According to PET-OMat-S (machine-learned potential), TaNb3Co8 [R3m] (-1% isotropic strain within the (0001) plane) has a volume of 12 Å³ per atom.